## TiN(100) with each replaced N exchanged for 3 Cl, 5.6 per nm², starting from the bare surface, recoil ejection of TiCl3 from the surface, kick along the outward normal to the group TiCl3 as a whole, which has 2 Ti-Cl bonds to the surface and whose Ti lies 1.39 Å below the highest atom, 0.71 nm² cell at 0 K
r2SCAN molecular dynamics results
remark: not checked against measurements; may be off, as the trajectory didn't conserve energy well
outward translational energy of desorbed TiCl4 (estimated, 0.7788 eV recoil): 0.02 eV